compound, symmetry, theory, remark, calculated band gap [eV]
orthorhombic MnFeCoNi, Pmm2, PBEsol, not the ground state, 0.00